r2SCAN+rVV10 predicts that the band of the bend of OH bonded to two Hf (the 4th highest in wavenumber of 4 such; one mode per cell) at the reacting site after the step O-H* + WF6 → O-WF5* + HF on hydroxylated monoclinic HfO2(-111), with 2.3 terminal OH and 2.3 bridging OH per nm² (1.3 nm² cell) (remark: other bonds also changed, which the equation doesn't show; the product may have lower forms) has a share of the named motion in the band of 78 %. r2SCAN+rVV10 predicts that the band of the wag of NH2 bonded to Ga (mixed with the rock of NH2 bonded to Ga; the higher in wavenumber of 2 such; one mode per cell) at the reacting site after the step N-H* + HfCl4 → N-HfCl3* + HCl on NH2/H-terminated GaN(10-10) (one NH2 on each surface Ga, one H on each surface N) (simulation cell of 1.0 nm²) (remark: the product may have lower forms) has a share of the named motion in the band of 66 %. r2SCAN+rVV10 predicts that the band of the B-Cl stretch of Cl bonded to B and Ru (mixed with the Ru-B stretch of B bonded to two Cl and three Ru; one mode per cell) at the reacting site after the step BCl3 → BCl2* + Cl* on bare Ru(0001) surface (simulation cell of 1.0 nm²) (remark: the product may have lower forms) has a share of the named motion in the band of 41 %. r2SCAN+rVV10 predicts that the band of the bend of OH bonded to Si (mixed with the antisymmetric Si-O stretch of OH bonded to Si; the 2nd highest in wavenumber of 3 such; one mode per cell) at the reacting site after the step (O)2Hf(NEtMe)2* + H2O → (O)2Hf(NEtMe)(OH)* + HNEtMe (earlier: Hf(NEtMe)4 binds at O-H and loses NEtMe as HNEtMe, then the grafted group loses NEtMe as HNEtMe to another O-H) on a-SiO2 surface at a coverage of 4.1 OH/nm² (simulation cell of 1.5 nm²) (remark: one small patch, and a learned potential made the glass; the product may have lower forms) has a share of the named motion in the band of 59 %. r2SCAN+rVV10 gives the band of the rock of CH3 bonded to C (mixed with the rock of CH2 bonded to C and O; the highest in wavenumber of 3 such; 3 modes per cell) at the reacting site after the step O-H* + Si(OEt)4 → O-Si(OEt)3* + EtOH on a-InGaZnO4 surface at a coverage of 6.9 OH/nm² (simulation cell of 1.2 nm²) (remark: one small patch, and a learned potential made the glass; the product may have lower forms) a share of the named motion in the band of 43 %. r2SCAN+rVV10 predicts that the band of the rock of CH2 bonded to two C (mixed with the rock of CH3 bonded to C; one mode per cell) at the reacting site after the step O-H* + Ru(EtCp)2 → O-Ru(EtCp)* + EtCpH on hydroxylated (0001) surface of α-Al2O3 at a bridging OH coverage of 15.3 nm⁻² (simulation cell of 1.4 nm²) (remark: the product may have lower forms) has a share of the named motion in the band of 46 %. r2SCAN+rVV10 predicts that the band of the Hf-Cl stretch of Cl bonded to Hf (one mode per cell) at the reacting site after the step O-H* + O-HfCl3* → (O)2HfCl2* + HCl (earlier: HfCl4 binds at O-H and loses Cl as HCl) on hydroxylated hexagonal La2O3(0001) at a coverage of 10.0 OH per nm² (simulation cell of 1.2 nm²) (remark: one of several forms of this termination; the product may have lower forms; less sure, as it couples to atoms that were held) has a share of the named motion in the band of 71 %. r2SCAN+rVV10 gives the band of the rock of SH2 bonded to Zn (mixed with the wag of SH2 bonded to Zn; 2 modes per cell) at the reacting site after the step S-H* + SiMe3(NMe2) → S-SiMe3* + HNMe2 on one-third dissociated H2S monolayer on zinc-blende ZnS(110) (one molecule per surface Zn, fragments SH and H) (simulation cell of 1.2 nm²) (remark: the product may have lower forms) a share of the named motion in the band of 63 %.